{"compound": "trigonal Al3Ga3TeSe2S3", "space_group": "#157", "system": "+2% biaxial strain in the (0001) plane", "method": "r²SCAN+D3(BJ)", "remark": "without LO-TO splitting", "highest zone-center phonon [cm-1]": 412}
{"compound": "orthorhombic sodium silver chloride (Na2AgCl3)", "space_group": "#71", "system": "+1% biaxial strain in the (001) plane", "method": "PBE0", "remark": "without LO-TO splitting", "highest zone-center phonon [cm-1]": 169}
{"compound": "orthorhombic TaMoAu2 intermetallic", "space_group": "#65", "method": "GGA-PBEsol", "remark": "without LO-TO splitting", "highest zone-center phonon [cm-1]": 193}
{"compound": "hexagonal manganese germanide (Mn2Ge)", "space_group": "#194", "system": "+1% biaxial strain in the (0001) plane, other dimensions held", "method": "GGA-PBEsol", "remark": "without LO-TO splitting", "highest zone-center phonon [cm-1]": 291}
{"compound": "GeIBr", "space_group": "C2/m", "method": "DFT-LDA", "remark": "without LO-TO splitting", "highest zone-center phonon [cm-1]": 192}
{"compound": "BaAu2SiSe4", "space_group": "I222", "method": "GGA-PBEsol", "remark": "without LO-TO splitting", "highest zone-center phonon [cm-1]": 403}
{"compound": "trigonal MgLaAg2Zn2 intermetallic", "space_group": "#164", "method": "PET-MAD-S 1.6 (machine-learned potential)", "remark": "without LO-TO splitting", "highest zone-center phonon [cm-1]": 199}
{"compound": "BeCd2S3", "space_group": "P-3m1", "method": "GGA-PBEsol", "remark": "without LO-TO splitting", "highest zone-center phonon [cm-1]": 393}
{"compound": "KCsAl2Si2", "space_group": "P4mm", "method": "SevenNet-0 (machine-learned potential)", "remark": "doubtful: it relaxed to a cell whose proportions differ from the given one's by over 8%; without LO-TO splitting", "highest zone-center phonon [cm-1]": 320}
{"compound": "monoclinic lanthanum niobium sulfide (LaNbS4)", "space_group": "#13", "method": "PET-MAD-S 1.6 (machine-learned potential)", "remark": "without LO-TO splitting", "highest zone-center phonon [cm-1]": 429}
{"compound": "tetragonal magnesium cadmium mercury selenide (MgCd2HgSe4)", "space_group": "#121", "system": "-2.4% biaxial strain in the (001) plane", "method": "GGA-PBEsol", "remark": "without LO-TO splitting", "highest zone-center phonon [cm-1]": 293}
{"compound": "rhombohedral lithium hafnium chloride (Li2HfCl6)", "space_group": "#148", "method": "optB88-vdW", "remark": "without LO-TO splitting", "highest zone-center phonon [cm-1]": 323}